1. a single Rh adatom at an A step (with a square microfacet), with Mg in every second site of its edge, of Rh(111): transition-state theory on r²SCAN+rVV10 with PBEsol's prefactor (remark: this method missed its lab check on barriers; the adatom is metastable, as it's lower once it enters or rearranges the surface; the slab's magnetism may be an artefact; the added element's arrangement is assumed) rate per path of hopping on the terrace (25 °C) 2.2e+08 s⁻¹, rate per path of hopping on the terrace (100 °C) 1.4e+09 s⁻¹, rate per path of hopping on the terrace (250 °C) 1.2e+10 s⁻¹, rate per path of hopping on the terrace (400 °C) 3.8e+10 s⁻¹
2. GaAs (F-43m), Fe on Ga's site at the Ga core of the 90° Shockley partial, Burgers vector 1/6⟨112⟩, line along ⟨110⟩, glide plane (111), core structure: glide set, with the double-period reconstruction, one defect per 16.0 Å of line: r2SCAN meta-GGA (remark: this method missed its lab check in Si; includes the potential of a charged line, which depends on the cell) binding energy to the dislocation (positive if they attract, charge -1) 0.09 eV
3. bare (001) face of TiSi2 in the C54 structure (Strukturbericht notation), MoO2Cl2 adsorbed on a full inhibitor layer of acetylacetone (enol) (bound by Hacac → C5H7O2* + H*; 2.6 per nm²), less one molecule per cell,, surface cell area 1.57 nm²: transition-state theory on optB88-vdW//r²SCAN+rVV10 (remark: not checked against measurements; the slab has a lower form; with estimated vibrations) Arrhenius activation energy of molecular desorption (400 °C) 4.05 eV, log10 of the rate constant of molecular desorption in s⁻¹ (250 °C) -19.8, log10 of the rate constant of molecular desorption in s⁻¹ (400 °C) -11.1, log10 of the rate constant of molecular desorption in s⁻¹ (550 °C) -5.6
4. H_i defect in amorphous In-Ga-Zn oxide, cation ratio In:Ga:Zn = 3:1:2, sample #7, 168 atoms: HISS + transition-state theory with r²SCAN prefactors (remark: a learned potential made the glass; the activation energy is too high, to judge by measurements) log10 of the defect's diffusivity in cm²/s (charge +1, at 100 °C) -20.2, log10 of the defect's diffusivity in cm²/s (charge +1, at 200 °C) -16.1, log10 of the defect's diffusivity in cm²/s (charge +1, at 300 °C) -13.4, log10 of the defect's diffusivity in cm²/s (charge +1, at 400 °C) -11.5
5. surface obtained by adsorbing 1.7 HBr per nm² on bare a-InGaZnO4, removal of one surface atom as ZnBr2(g), 1.16 nm² supercell: HSE06//r²SCAN+rVV10 (remark: not checked against measurements; a rebuilt layer, which a real surface needn't reach; an upper bound; one patch of a glass that a learned potential made) removal energy (at the easiest site found, with any ligands taken from the surface) 2.75 eV
6. free pair of neutral strontium and lutetium atoms, lowest electronic state found, relative to the separated-atom limit: scalar-relativistic PBE0 (remark: not checked against measurements) interaction energy (1.4 Å apart) 44.03 eV, interaction energy (1.5 Å apart) 30.50 eV, interaction energy (1.6 Å apart) 21.27 eV, interaction energy (1.8 Å apart) 10.70 eV, interaction energy (2 Å apart) 5.610 eV, interaction energy (2.2 Å apart) 3.001 eV
7. amorphous multicomponent oxide with In, Ga and Zn cations in a mole ratio of 4:2:3, O atom (bonded to 1 In, 1 Ga and 2 Zn; 2.86 Å from the defect) at interstitial H (charge -1; as H on metal; nearest metals In at 2.0 Å, In at 2.0 Å, In at 2.3 Å, Zn at 3.0 Å and Zn at 3.0 Å): r2SCAN meta-GGA (remark: such values missed their lab check; a learned potential made the glass; usually not the lowest form at this charge; includes a lasting rearrangement of the glass) quadrupole coupling C_Q of ¹⁷O 2.87 MHz, field-gradient asymmetry η 0.48
8. the gas-phase reaction GaMe2(OEt) → GaMe2 + OEt: a collision-limit estimate on ωB97M(2)//PBE0-D3(BJ) (remark: not checked against measurements) log10 of an upper bound on the high-pressure rate constant in s⁻¹ (200 °C) -25.2, log10 of an upper bound on the high-pressure rate constant in s⁻¹ (300 °C) -17.4, log10 of an upper bound on the high-pressure rate constant in s⁻¹ (400 °C) -11.9
9. Al at the [1-100](11-21) STGB in hcp Ru (tilt axis [1-100], boundary plane (11-21)), preferred segregation site, areal solute density 1/0.84 nm⁻²: r2SCAN meta-GGA shortest Al-Ru distance from the solute 2.52 Å, Bader charge of the Al solute 2.03 e, Voronoi volume of the Al solute 13.9 Å³
10. ordered Sc0.125Al0.875N (Cm), Cr_Al, atomically ordered alloy, substitution at the 2a Wyckoff site, 4 neighbouring N atoms, average site–N distance 1.91 Å: r2SCAN meta-GGA unpaired electrons (charge +3) 0.0, unpaired electrons (charge +2) 1, unpaired electrons (charge +1) 2, unpaired electrons (charge 0) 3, unpaired electrons (charge -1) 4, unpaired electrons (charge -2) 5
11. TaSi2 (P6_222), Ti_Si: PBEsol on r²SCAN geometries (remark: not checked against measurements) solution energy (against bulk Ti and bulk Si) 1.10 eV
12. elementary step *SiHOC(CH3)(CHC(CH3)(O)) → *SiOC(CH3)(CHC(CH3)(O)) + *H on the Si termination of IrSi(011) (cell axes b < a < c): r²SCAN+rVV10//rev-vdW-DF2 (remark: the same calculation in rev-vdW-DF2 missed its lab check) activation barrier from the adsorbed reactant 0.94 eV
13. aqueous species C2H4O2S, singlet, protonated at carboxyl O and thiol S; ligand, in any protonation state: thioglycolate: B3LYP-D4/C-PCM with no outer waters highest harmonic wavenumber 3692 cm-1
14. amorphous Si3N4 film surface with NH2 and NH site densities of 4.3 and 4.3 nm⁻², respectively, reaction N-H* + Si2Cl6 → N-Si(SiCl3)Cl2* + HCl, surface cell area 1.16 nm²: ωB97M-V//r²SCAN+rVV10 (remark: not checked against measurements; its edge-sharing tetrahedra may be unusually reactive; one patch of a glass that a learned potential made; the slab has a lower form) reaction energy (from the separated reactants to the separated products) -0.47 eV
15. free pair of neutral argon and tellurium atoms, lowest-energy spin-unrestricted solution found: scalar-relativistic r²SCAN expectation value of S² (0.6 Å apart) 6.01, expectation value of S² (0.7 Å apart) 6.01, expectation value of S² (0.8 Å apart) 6.01, expectation value of S² (0.9 Å apart) 2.01, expectation value of S² (1 Å apart) 0.00, expectation value of S² (1.1 Å apart) 0.00
16. m-HfO2, S_O–Sr_Hf center, charge +4, at a 3-fold site of O, C1 symmetry, local vibrational mode: the 3rd highest of 3, mainly a stretch of O-S: r2SCAN meta-GGA (remark: its lab check passed, but had no case like this; may lie within the host's longitudinal optical band) harmonic wavenumber 869 cm-1, harmonic wavenumber (³⁴S in place of ³²S at the defect's S) 861 cm-1, harmonic wavenumber (¹⁸O in place of ¹⁶O at an O 1.56 Å from the defect's S) 843 cm-1
17. gas-phase dissociative ionization e⁻ + CF3COMe → CH3C(O)CF2 + F⁺ + 2 e⁻, parent molecule: 1,1,1-trifluoroacetone: r²SCAN-D4//ωB97X-D3(BJ) thermochemical threshold energy at 0 K 22.25 eV
18. t-ZrO2 (space group P42/nmc) with uncompensated vacancies on 3.12% of the O sublattice, clamping: polar-phase (001) plane at +2% biaxial strain, orientation: lowest in energy for this phase, cell: Zr32O62: HSE06 on r²SCAN+rVV10 geometries (remark: not checked against measurements; the atoms moved further after the cell was relaxed, which leaves some stress) calculated band gap (counting any defect levels) 1.96 eV
19. gaseous NiCl2(thf), name: dichloro(tetrahydrofuran)nickel: r²SCAN-D4//ωB97X-D3(BJ) (remark: not checked against measurements; DFT may falsely share the charge between the ion's pieces) adiabatic ionization energy (the cation is in loosely held pieces) 8.78 eV
20. bare Cu(100), ordered monolayer of the carboxylic acid C11H5F17O2 (R-COOH → RCOO* + ½ H2, R = 1H,1H,2H,2H-perfluorodecyl), 2.25 molecules per nm², 1 per cell: optB88-vdW on rev-vdW-DF2 geometries (remark: this kind of calculation missed its lab check; such changes were mostly too negative; noisy by about 0.05 eV) change in work function on coating 0.16 eV
21. alpha-quartz SiO2 (P3221), C on Si's site next to Ge on Si's site, charge +1, spin 1/2, about C1 symmetry, nucleus: Si with 4 O at 1.61 to 1.62 Å, 4.17 Å from the atom with the most spin: DD-PBE0 on HSE06 geometries (remark: the isotropic part lacks core polarization) isotropic ²⁹Si hyperfine coupling a 1.03 MHz, axial ²⁹Si hyperfine coupling b (A∥ = a + 2b) -0.18 MHz
22. 4H-SiC, Cr_Si, 4H polytype, 1×10²⁰ cm⁻³ neutral defects on hexagonal Si sites, 2 unpaired electrons each, orientational average: r²SCAN + T-matrix and Boltzmann transport (remark: this method missed its lab check; leaves out scattering by the defect's spin or reorientation) lattice thermal conductivity at 300 K (with only the defect's mass change) 300 W/(m K), lattice thermal conductivity at 300 K (with only the defect's force-constant change) 330 W/(m K)
23. HMe-amd adsorbed on Co(0001), HMe-amd: N,N'-dimethylacetamidine: detailed balance with unit sticking on rev-vdW-DF2 (remark: this method missed its lab check on binding energies) log10 of the desorption rate constant in s⁻¹ (200 °C) 3.8, log10 of the desorption rate constant in s⁻¹ (300 °C) 6.5, log10 of the desorption rate constant in s⁻¹ (400 °C) 8.4
24. neutral loss of NH3 on electron ionization of gaseous ZrF4(NH3) (products: ZrF4⁺ + NH3 + 2 e⁻): r²SCAN-D4//ωB97X-D3(BJ) (remark: not checked against measurements) thermochemical threshold energy at 0 K 14.40 eV
25. bare W(110) slab, reaction ZrCl4 → ZrCl3* + Cl* at a full inhibitor layer of (dimethylamino)trimethylsilane (bound by SiMe3(NMe2) → SiC5H14N* + ½ H2; 2.0 per nm²), less one molecule per cell,, 1.48 nm² surface unit cell, gas-phase pressure of 10 Pa: transition-state theory on optB88-vdW//r²SCAN+rVV10 (remark: not checked against measurements; the product can fall back, so it assumes a further step that takes 1 s; with estimated vibrations) log10 of the net rate per site in s⁻¹, ignoring competing reactions (150 °C) -4.3, log10 of the net rate per site in s⁻¹, ignoring competing reactions (250 °C) -3.5, log10 of the net rate per site in s⁻¹, ignoring competing reactions (350 °C) -2.9
26. Mo(110) (clean surface), intact adsorbed HexSH, adsorbate coverage of 0.89 per nm²: r²SCAN on r²SCAN+rVV10 geometries (remark: at best metastable, as a reacted form is lower) work function with the adsorbate 3.45 eV
27. V2N (P-31m), interstitial Co (Co_i) diffusion: RPBE on r²SCAN geometries (remark: not checked against measurements) migration barrier (within the (001) plane) 1.79 eV, migration barrier (in all three dimensions) 2.09 eV, solution energy at the highest saddle (against bulk Co) 5.02 eV
28. gaseous V(NMe2)4, name: tetrakis(dimethylamido)vanadium: r²SCAN-D4//ωB97X-D3(BJ) (remark: not checked against measurements) vertical ionization energy 6.25 eV, adiabatic ionization energy 5.51 eV, adiabatic electron affinity 0.25 eV, anion vertical detachment energy 0.63 eV
29. a polycrystalline fcc Al interconnect line with a 1 nm nonconducting liner, trench twice as deep as wide, 295 K, diffuse walls, grains as long as the conductor is wide: r²SCAN + a Boltzmann-Landauer line model (remark: not checked against measurements; some of the line model's inputs missed their lab checks; the comparison may favor copper) ratio of its resistance to that of a Cu line with a 2 nm liner (10 nm wide trench) 0.704, ratio of its resistance to that of a Cu line with a 2 nm liner (20 nm wide trench) 0.981, ratio of its resistance to that of a Cu line with a 2 nm liner (50 nm wide trench) 1.16
30. Cu substituting for Ni at the Σ9 (221)[1-10] symmetric tilt grain boundary in CsCl-type NiAl, 1.35 solute atoms per nm²: r2SCAN meta-GGA (remark: not checked against measurements; a lower structure may exist) segregation energy from the same sort of site in bulk NiAl (negative if bound) (most stable site) -0.36 eV
31. gas-phase reaction Mo(CO)5 + Si(OH)(OSiH3)3 → MoH(OSi(OSiH3)3)(CO)5, second reactant: a molecular model of a lone silanol; surface modeled: silica: ωB97M-V//ωB97X-D3(BJ) (remark: not checked against measurements; the product's new H bridges the metal and a ligand's carbon) reaction enthalpy at 298 K -1.7 kJ/mol, Gibbs energy of reaction at 100 °C and 1 bar 71.6 kJ/mol, Gibbs energy of reaction at 200 °C and 1 bar 92.3 kJ/mol, Gibbs energy of reaction at 300 °C and 1 bar 112.9 kJ/mol, Gibbs energy of reaction at 400 °C and 1 bar 133.4 kJ/mol
32. dissociative electron capture by SbO yielding Sb⁻ + O in the gas phase: B2GP-PLYP-D3(BJ)//ωB97X-D3(BJ) (remark: not checked against measurements) thermochemical threshold energy at 0 K 3.29 eV